Simulation summary

compound	symmetry	theory	result
CsY2Te3	P-3m1	r²SCAN+rVV10	crystal density 5.46 g cm⁻³; ΔE vs. competing phases 10 meV per atom; cohesive energy 4.46 eV atom⁻¹; N(EF) 0.28 per eV per atom
AmF2	Pnma	r2SCAN	crystal density 10.15 g cm⁻³; ΔE vs. competing phases -33 meV per atom; cohesive energy 5.12 eV atom⁻¹
Ti14Nb5O4N17	P-1	r2SCAN	crystal density 5.88 g cm⁻³; ΔE vs. competing phases 84 meV per atom; cohesive energy 6.68 eV atom⁻¹; N(EF) 0.35 per eV per atom
BaPtO3	C2/m	r2SCAN	crystal density 8.20 g cm⁻³; ΔE vs. competing phases 24 meV per atom; cohesive energy 4.96 eV atom⁻¹